Computed values

We ran HSE06-D3(BJ)//r2SCAN+rVV10 on the reaction O-H* + O-SiHMe2* → (O)2SiMe2* + H2 (later ligand exchange; following O-H* + SiH2Me2 → O-SiHMe2* + H2; the grafted Si is bonded to one O of the surface) on amorphous SiO<sub>2</sub> with an areal OH density of 4.1 groups/nm² (slab model with a 1.45 nm² lateral cell) (remark: r2SCAN+rVV10 missed its lab check on barriers; one patch of a glass that a learned potential made) and found that its forward activation energy is 1.72 eV and its backward barrier from the adsorbed products is 2.25 eV.
When an O interstitial neighboring an Y-on-Al substitution in alpha-Al<sub>2</sub>O<sub>3</sub> (charge +1, C1 symmetry, local vibrational mode: the only one, mainly a stretch of O-O) is calculated with DFT (r2SCAN) (remark: its lab check passed, but had no case like this), the harmonic vibrational frequency is 1131 1/cm, the harmonic vibrational frequency with ¹⁸O substituted for ¹⁶O at the defect O atom is 1101 1/cm and the harmonic LVM frequency (¹⁸O instead of ¹⁶O on one atom 1.35 Å away from the defect oxygen) is 1101 1/cm.
We ran DFT (r2SCAN) on Ga migration by the vacancy mechanism in VN (P-6m2) (on V's site, paired with a vacancy of V) (remark: a structure wasn't relaxed in its final electronic state) and found that its QTAIM (Bader) net atomic charge of Ga at the saddle point is 1.53 e, its μ(Ga) at the transition state is 0.02 μB, its relaxation volume ΔV<sub>rel</sub> at the transition state is 3.3 Å³, its shortest Ga–N separation in the transition-state geometry is 2.07 Å and its shortest Ga–V separation in the transition-state geometry is 2.64 Å.
We ran HSE06 ΔSCF on r2SCAN geometries on an O atom (neighbours In at 2.03 Å (which has 6 O), In at 2.09 Å (5 O), In at 2.16 Å (6 O)) in amorphous In-Ga oxide (In:Ga = 3:1) (defect-free, quenched sample 7) (remark: not checked against measurements; a learned potential made the glass) and found that its O 1s core-level binding energy shift relative to the O average in the defect-free film is -0.07 eV.
We ran RPBE on r2SCAN geometries on amorphous W<sub>39</sub>Si<sub>23</sub>N<sub>38</sub> with one W atom replaced by Zr (site average) (remark: not checked against measurements; a learned potential made the glass) and found that its site-substitution energy against elemental bulk Zr and W is -1.83 eV.
When the reaction Y* + 3 F* + 3 HI(g) → Y vacancy + YI3(g) + 3 HF(g) at a top Y atom (originally bonded to 8 F) on YF<sub>3</sub>(010) surface (periodic surface cell, 1.66 nm² in area) is calculated with rev-vdW-DF2//r2SCAN+rVV10 (remark: r2SCAN+rVV10 missed its lab check on which materials etch), the overall reaction energy per atom removed is 6.14 eV.
We ran RPBE on TiO<sub>2</sub> (P4<sub>2</sub>/mnm, no. 136) (rutile structure, uniaxial tensile stress along [100]) and found that its true stress at 1% elongation is 1.44 GPa.
We ran HSE06 ΔSCF on r2SCAN+rVV10 geometries on an N atom (in C4H12N2Si; bonded to 2 C and Si; N-C 1.45 Å, N-Si 1.71 Å) of the adsorbed product of the step N-SiH(NMe2)2* + H → N-SiH(NMe2)(NMeCH2)* + H2 (earlier: SiH(NMe2)3 binds at N-H and loses NMe2 as HNMe2) on (0001) face of beta-Si<sub>3</sub>N<sub>4</sub> bearing 6.0 NH<sub>2</sub> and 6.0 NH species per square nanometre (adsorption density 0.67 nm⁻²) (remark: not checked against measurements; the product may have lower forms) and found that its N 1s core-level shift relative to N bonded to 2 C and Si in gas-phase SiH(NMe2)3 is -1.10 eV.
When interstitial C near the Si<sub>4</sub>O<sub>5</sub>N<sub>2</sub>/Si(001) interface (0.7 Å into the Si from interface 2, bonded to 1 H + 3 Si at charge +2, bonded to 3 Si at charge -2) is calculated with hybrid DFT (HSE06) (remark: one site in one model; the defect moves or rebonds away from this site), the net spin moment, q = +1 is 1 μB, the d<sub>min</sub> of the C atom (bond to H, q = +1) is 1.089 Å, the IAO-based partial atomic charge on C at total charge +1 is -0.98 e and the largest atomic Hirshfeld spin population, on Si, charge state +1 is 0.27 μB.
When an In atom (neighbours O at 2.07, 2.12 and 2.16 Å; H at 1.97 Å; nearest metal Ga at 2.99 Å; 1.79 Å from the defect) at an O vacancy with one H 2.3 Å away (charge 0; as H on metal; the missing O was bonded to 2 In and 1 Ga; the metals nearest to the vacant site are Ga at 1.7 Å, In at 1.8 Å, In at 2.5 Å, Ga at 2.9 Å and Zn at 3.1 Å) in amorphous In-Ga-Zn-O (In:Ga:Zn = 2:3:1) is calculated with DFT (r2SCAN) (remark: a learned potential made the glass; this form is never the stable one in HSE06), the s-like net spin within the atom's PAW radius is 0.041 electrons, the p-electron spin moment of the atom within its PAW sphere is 0.037 electrons and the spin-up minus spin-down d occupation in the atom's PAW sphere is 0.013 electrons.
When the W vacancy neighboring interstitial N in W<sub>5</sub>Si<sub>3</sub> (I4/mcm, no. 140) (vacancy on the 16k W site, in a hole beside the vacant site) is calculated with PBEsol + defect scattering theory (remark: not checked against measurements; spin-orbit coupling would change it), the Δρ<sub>0</sub>,avg/c in the dilute limit is 60.2 μΩ cm per at.%.
When a surface Ru atom (bonded to 9 Ru, and to 2 C and Ru of the adsorbate; 0.1 Å above the adsorbate-free surface's top heavy atom) beside intact adsorbed (benzene)(1,3-cyclohexadiene)ruthenium on bare Ru(0001) surface (adsorption density 0.99 nm⁻²) is calculated with r2SCAN on r2SCAN+rVV10 geometries (remark: partly dissociated, with a bond stretched by over 18%), the ground-state q<sub>Bader</sub>(Ru) is 0.08 e and the Bader charge on Ru in the core-hole state, including the charge of the hole is -0.21 e.
When rearranged bare monoclinic ZrO<sub>2</sub>(001) after adsorption of 5.6 HCl/nm² (periodic surface cell, 1.07 nm² in area) is calculated with RPBE//r2SCAN+rVV10 (remark: a rebuilt layer, which a real surface needn't reach), the vacuum potential energy step change from the unmodified surface, relative to the deep-slab potential is 0.28 eV.
When a 4-atom Pd cluster on hydroxylated monoclinic HfO2(-111), with 2.3 terminal OH and 2.3 bridging OH per nm² (unreacted with the surface) is calculated with HSE06+D3(BJ)//r2SCAN+rVV10 (remark: the same calculation in r2SCAN+rVV10 missed its lab check; may include a change of the surface itself), the energy of the heaped or upright form relative to the flat-lying form is -0.57 eV.
We ran hybrid DFT (HSE06) on a Re-on-Mg substitution in MgO (Fm-3m, no. 225) (spin state with total moment 1 μB for defect charge +4 and 2 μB for defect charge +3) (remark: an unsure charge correction; the carrier changes its orbital on the way; such barriers missed their lab check, and real ones can be far lower) and found that its height of the crossing point above the initial-state minimum in the configuration coordinate diagram, hole capture at q = +3 is 0.14 eV and its Marcus-theory energy barrier to hole capture, initial charge +3 is 0.14 eV.
When a Zn atom (neighbours O at 1.90, 1.92 and 1.97 Å; H at 1.76 Å; nearest metal Zn at 2.87 Å; 1.76 Å from the defect) at an O vacancy holding one H (charge +1; as H on metal; the missing O was bonded to 2 In and 2 Zn; nearest metals Zn at 1.8 Å, In at 2.0 Å, In at 2.5 Å, Zn at 2.7 Å and In at 3.5 Å) in amorphous In-Ga-Zn-O (In:Ga:Zn = 2:1:3) is calculated with HSE06 ΔSCF on r2SCAN geometries (remark: not checked against measurements; a learned potential made the glass; without the cell's charged background, about 0.2 eV higher per unit of positive charge), the Zn 2p core-level binding energy shift relative to the Zn average in the defect-free film is 0.36 eV.
When the reaction AlI3* → AlI2* + I* on Al-terminated Ni2Al3(10-11) is calculated with rev-vdW-DF2 (remark: it probably has a faster way to split), the r(Al···I) of the scissile bond in the transition structure is 3.53 Å, the magnitude of the TS imaginary frequency with the slab atoms held fixed is 85 1/cm, the transition-state net Bader charge of the adsorbate is -1.39 e and the zero-point energy correction to the forward activation energy is -0.01 eV.
We ran hybrid DFT (HSE06) on the N vacancy neighboring a C-on-N substitution in BN (F-43m, no. 216) (charge +1, spin 1/2, about Cs symmetry, nucleus: B with 3 N at 1.50 Å, with the most spin) (remark: in a test radical the isotropic part was over 25% off the all-electron value) and found that its A(¹¹B) principal value (smallest in magnitude) is 11.2 MHz, its intermediate-magnitude principal value of the ¹¹B hyperfine tensor is 11.3 MHz, its principal ¹¹B hyperfine coupling constant with the largest absolute value is 51.2 MHz and its core-polarization contribution to the ¹¹B isotropic hyperfine coupling constant is -16.6 MHz.
We ran hybrid DFT (HSE06) on Al on Si's site next to F on O's site in Si2N2O (Cmc21) (charge -1, spin 1/2, about C1 symmetry, nucleus: N with 3 Si at 1.72 to 1.75 Å, 1.75 Å from the atom with the most spin) (remark: this charge is never the stable one) and found that its atomic p spin population ρ<sub>p</sub> (PAW sphere) is 0.011 electrons.
When cleavage through a sheet of Ti on Cu sites in the (100) plane of Cu (Fm-3m) (3.92 Ti per nm² or 1 per 4 primitive cells of the plane, neutral cell, cut between atomic planes 1.79 Å apart) is calculated with r2SCAN+rVV10 on r2SCAN geometries (remark: not checked against measurements), the change in work of separation per Ti solute atom vs. the undoped crystal, without surface relaxation is 0.29 eV, the critical stress σ<sub>c</sub> for rigid cleavage, estimated at the r²SCAN peak-stress opening is 25.4 GPa and the relative change in maximum cleavage stress with respect to the pristine crystal, estimated at the separation where the r²SCAN traction peaks is 0.6 %.
We ran RPBE on rescaled PBEsol geometries on ruthenium as a solute on the (111) face of Ir (Fm-3m, no. 225) (unreconstructed vicinal (332), close-packed B-type steps (triangular microfacet), terrace width 12.5 Å, one Ru per 8.1 Å of step length, Ru adatom at an hcp terrace site) and found that its Ru magnetic moment is 0.9 μB.
We ran hybrid DFT (HSE06) on a P antisite on the In site neighboring a N-on-P substitution in ZB InP (charge +1, spin 1/2, about C3v symmetry, nucleus: P with 1 P at 2.26 Å and 3 In at 2.61 to 2.65 Å, 4.57 Å from the atom with the most spin, mean of 3 alike) (remark: this charge is never the stable one; the isotropic part lacks core polarization) and found that its smallest-magnitude principal value of the ³¹P hyperfine tensor is 0.90 MHz, its intermediate-magnitude principal value of the ³¹P hyperfine tensor is 2.42 MHz and its ³¹P HFC A<sub>zz</sub> (principal value of largest magnitude) is 12.5 MHz.
When a Ga atom (bonded to 4 O at 1.82 to 1.89 Å) in glassy Ga<sub>2</sub>O<sub>3</sub> (defect-free quenched configuration #6) is calculated with LAK on r2SCAN geometries (remark: such values missed their lab check; a learned potential made the glass), the quadrupole interaction constant C_Q of the ⁷¹Ga nucleus is 14.7 MHz.
We ran r2SCAN on HSE06 geometries on a Zr-on-Al substitution neighboring a Ge-on-Al substitution in w-AlN (charge +1, spin 1/2, about Cs symmetry, nucleus: Zr with 5 N at 2.04 to 2.71 Å, part of the defect and with the most spin) (remark: this charge is never the stable one) and found that its N↑ − N↓ in the atom's Voronoi cell is 0.584 electrons.